Computed values

one-shot HSE06 on r²SCAN+rVV10 orbitals and geometries predicts that a freestanding (100)-oriented tetragonal HfO2 (P42/nmc) thin film with a thickness of 8 cation layers (indexed with a = 3.6 Å, b = 3.6 Å, c = 5.2 Å, O adatoms in a peroxo configuration, 1 per 37 Å² cell on each face) (remark: not checked against measurements; it may have no barrier to the lower form; rough, as the bare film leaves this phase; only metastable) has a peroxide formation energy per added O, referenced to the clean slab and O2 (negative = exothermic) of 1.164 eV. r²SCAN+rVV10 predicts that a free-standing (100) film of 2 cation layers cut from polar orthorhombic (Pca21) ZrO2 (polar axis c, with 2 H2O taken up on each face per 26 Å² cell) (remark: this method missed its lab check; rough, as the bare film leaves this phase) has a reaction energy per H2O taken up by the bare film (negative if exothermic) of -1.331 eV. one-shot HSE06 on r²SCAN+rVV10 orbitals and geometries predicts that a free-standing (001) film of 2 cation layers cut from polar orthorhombic (Pca21) Hf0.5Zr0.5O2 (polar axis c, Hf and Zr in alternate planes, 1×2 cell, with 1 × (O²⁻ added on the positive face and O²⁻ taken off on the negative face) per 53 Å² cell, faces named by its polarization as cut) (remark: not checked against measurements; the film left that phase as it relaxed, and what it became depends on the search; rough, as the bare film leaves this phase) has an energy change ΔE on adding charges to the faces of the bare film, per pair (negative if exothermic) of -0.855 eV. r²SCAN+rVV10 gives an isolated slab of 4 cation layers cleaved from bulk rutile TiO2 (P42/mnm) along the (110) plane (2×1 surface unit cell, area 38 Å², NH3 adsorbed on both sides, 1 on each) a reaction energy per NH3 taken up by the bare film (negative if exothermic) of -1.219 eV.